DFT results

- Zr2Se3Te in #8, +1% biaxial strain in the (100) plane: r2SCAN+D3(BJ) volume 27.5 Å³/atom
- InBAlN3 in Cm: PET-OMAD-S (machine-learned potential) volume 10.6 Å³/atom
- MoWSSe3 in P3m1, -1.5% uniaxial strain along [0001]: rev-vdW-DF2 volume 19.6 Å³/atom
- CaCuAlSb2 in #156, -0.75% biaxial strain in the (0001) plane: vdW-DF-C09 volume 25.4 Å³/atom
- ZrPtS4 in #10, -0.75% biaxial strain in the (100) plane: vdW-DF2 hole mass (harmonic mean over directions) 0.644 m_e
- Nb2RuCu in P4mm: DFT-PBEsol resistivity times mean free path, ρλ (in the basal plane) 11.50 10⁻¹⁶ Ω m², resistivity times mean free path, ρλ (along c) 14.62 10⁻¹⁶ Ω m²
- Cd3HgS2Se2 in #25: DFT-PBEsol lowest optical phonon at the zone centre (negative if imaginary) 26.32 cm⁻¹
- In3GaAlSb5 in #160: MACE-MPA-0+D3(BJ) (machine-learned potential) bulk modulus 48 GPa